We ran r2SCAN+U on Al2NiO4 (Cm) and found that its effective mass of holes in the b direction is 16 m₀ and its a-axis hole effective mass is 43 m₀.
When Sc2ZrAlC (P4/mmm) is calculated with DFT (r2SCAN), the heat of formation is -0.68 eV/atom.
We ran DFT (r2SCAN) on InZn2LiS4 (I-42m) and found that its average electron effective mass is 0.27 m₀.
We ran DFT (r2SCAN) on Al2Pd9Zr (P4/mmm) and found that its average Bader volume of Zr is 12.2 Å3, its average Bader volume of Pd is 17.0 Å3 and its average Bader volume of Al is 7.7 Å3.
When Sc4PtAgAu2 (R-3m) is calculated with DFT (r2SCAN), the DOS at EF is 0.62 per eV per atom.
When Zn3La (R-3m) is calculated with DFT (r2SCAN), the bandwidth of hyperbolic dispersion is 0.00 eV and the average interband contribution to Im(ε) in the 800–2500 nm range is 51.
When AuCuCaSr (Amm2) is calculated with DFT (r2SCAN), the shear modulus G is 18.8 GPa, the Young's modulus (Y) is 48.7 GPa, the ν is 0.30, the mass density is 6.04 g cm⁻³, the bulk modulus (K) is 40.3 GPa and the universal anisotropy index (5G_V/GR + KV/KR − 6) is 0.26.
We ran r2SCAN+rVV10 on Ca3GdSb3 (Cc) and found that its effective mass of holes in the b direction is 0.26 m₀, its hole mass 2° off [10−1] is 0.35 m₀ and its hole mass 8° off [101] is 0.36 m₀.
We ran r2SCAN+U on CoNd2BaO5 (Immm) and found that its total moment (4f moments not included) is 0.00 μB per formula unit.
We ran DFT (r2SCAN) on AuPt4Ni (P4/mmm) and found that its shear modulus G is 67.4 GPa, its Young's modulus (Y) is 185 GPa, its ν is 0.37, its mass density is 19.2 g cm⁻³, its bulk modulus (K) is 234 GPa and its universal anisotropy index (5G_V/GR + KV/KR − 6) is 0.43.
We ran DFT (r2SCAN) on Mn3Mo3C (Fd-3m) and found that its average QTAIM charge of Mo is 0.53 e, its average QTAIM charge of Mn is 0.01 e and its average QTAIM charge of C is -1.62 e.
We ran r2SCAN+U on AlMnCoO4 (P4122) and found that its mean atomic volume is 10.1 Å^3/atom.
We ran r2SCAN+rVV10 on BiBaSe3 (P212121) and found that its average Bader volume of Ba is 26.4 Å3, its average Bader volume of Bi is 25.4 Å3 and its average Bader volume of Se is 33.2 Å3.
We ran DFT (r2SCAN) on Pt2Ni (C2/m) and found that its magnitude of the spin contribution to the nickel magnetic moment in the presence of SOC is 1.06 Bohr magnetons.
When ZrAu9 (C2/m) is calculated with DFT (r2SCAN), the bulk resistivity times mean free path along the axis where the product is largest is 19.1 ×10⁻¹⁶ Ω m².
We ran hybrid DFT (HSE06) on Hg2CuBS4 (I-4) and found that its computed electronic band gap is 1.25 eV.
We ran DFT (r2SCAN) on Rh3YB2 (P6/mmm) (remark: metallic, and in good metals electrons carry most of the heat) and found that its Wiedemann–Franz electronic thermal conductivity at 300 K is 24 W m-1 K-1, its Pugh's ratio B/G is 1.99, its longitudinal sound velocity vL is 6.51 km s⁻¹, its speed of sound (transverse waves) is 3.57 km s⁻¹, its mean sound velocity vm is 3.98 km s⁻¹, its Debye temperature is 503 K and its glass limit of κ_lat is 1.4 W m-1 K-1.
We ran DFT (r2SCAN) on Fe2La3Si4 (C2/m) and found that its shortest Fe–Si bond length is 2.35 Å and its shortest La–Si bond length is 3.08 Å.
We ran r2SCAN+U on VNpKBr6 (P-31c) and found that its net magnetization is 0.25 T.
We ran DFT (r2SCAN) on Mo3VNb (Cmcm) and found that its volume-specific absorption cross-section σ_abs/V of a small sphere in H₂O (400–700 nm) is 10 μm²/μm³ and its volume-specific absorption cross-section σ_abs/V of a small sphere in H₂O (700–1350 nm) is 3.6 μm²/μm³.
We ran r2SCAN+rVV10 shifted to the HSE06 gap on C14H14Cl2HgN2O (P-1) and found that its static refractive index n(0) is 1.91, its optical dielectric constant is 3.65, its optical constant n at 589 nm is 2.06, its Δn (long-wavelength limit) is 0.562, its birefringence Δn at 589 nm is 0.844 and its optical absorption edge at 1 μm⁻¹ (direct transitions only) is 2.84 eV.
When SrAgK2Cl5 (Cmc21) is calculated with r2SCAN+rVV10, the average Bader volume of K is 21.1 Å3, the average Bader volume of Ag is 22.5 Å3, the average Bader volume of Sr is 18.5 Å3 and the average Bader volume of Cl is 32.9 Å3.
We ran DFT (r2SCAN) on Ag2BO2F (Cmcm) and found that its mass density is 5.11 g cm⁻³.
We ran DFT (r2SCAN) on CuCoSb (P4/nmm) and found that its net magnetic moment μ is 0.47 μ_B/atom.
We ran DFT (r2SCAN) on PdYSi3 (P2/m) and found that its orbital-resolved DOS at EF for Y 4d (eV⁻¹ per Y atom) is 0.39, its orbital-resolved DOS at EF for Pd 4d (eV⁻¹ per Pd atom) is 0.10 and its orbital-resolved DOS at EF for Si 3p (eV⁻¹ per Si atom) is 0.15.
We ran DFT (r2SCAN) on Cr2PdAg2S6 (C2/m) and found that its 3p orbital population per S atom (occupied states) is 4.6 and its occupied S 3p band center relative to the valence band maximum is -3.04 eV.
When CuAgAs2Se4 (Fmm2) is calculated with r2SCAN+rVV10, the arsenic electric field gradient (Vzz) is 6.75 ×10²¹ V/m², the ηQ(As) is 0.02, the magnitude of the As quadrupole coupling constant is 50.8 MHz and the highest As NQR frequency is 25.4 MHz.
When SnIn4Pd3Ba2 (P-4m2) is calculated with DFT (r2SCAN), the average Bader volume of Ba is 27.4 Å3, the average Bader volume of Pd is 26.2 Å3, the average Bader volume of In is 24.0 Å3 and the average Bader volume of Sn is 28.7 Å3.
When BaRuSnP (P4/nmm) is calculated with r2SCAN+rVV10, the shortest Ru–P bond length is 2.34 Å, the nearest-neighbour Sn–Sn distance is 2.91 Å and the shortest Ba–P bond length is 3.38 Å.
When La4GeAsI2 (P2/m) is calculated with r2SCAN+rVV10, the ε2^inter(0.5 eV) is 29, the ε2^inter(0.75 eV) is 9.3, the ε2^inter(1 eV) is 15, the ε2^inter(1.25 eV) is 8.1, the ε2^inter(1.5 eV) is 4.2 and the ε2^inter(2 eV) is 4.3.
When FeAgRb2Cl6 (Fm-3m) is calculated with hybrid DFT (HSE06), the max. abs. magnetic moment per Fe atom (within atomic spheres) is 4.08 Bohr magnetons.
We ran DFT (r2SCAN) on UNF (P4/nmm) and found that its 2p orbital population per F atom (occupied states) is 5.5 and its occupied F 2p band center relative to the valence band maximum is -6.78 eV.